First-principles data

Sn-doped antipolar orthorhombic Pbca HfO2 with 3.12% of the cation sites occupied by Sn (fully relaxed Hf31SnO64 supercell, one special quasi-random structure) was studied in r2SCAN (remark: not checked against measurements), where its shortest edge of the pseudocubic cell equals 5.006 Å, its middle edge of the pseudocubic cell equals 5.062 Å and its longest edge of the pseudocubic cell equals 5.228 Å.
Within PBEsol, lanthanum and tantalum co-doped tetragonal-phase Hf0.5Zr0.5O2 (P42/nmc), at 6.25% and 6.25% of cation sites, respectively (fully relaxed Hf14Zr14La2Ta2O64 supercell, one special quasi-random structure) (remark: not checked against measurements) is found to have a shortest edge of the pseudocubic cell of 5.091 Å, a middle edge of the pseudocubic cell of 5.106 Å and a longest edge of the pseudocubic cell of 5.192 Å.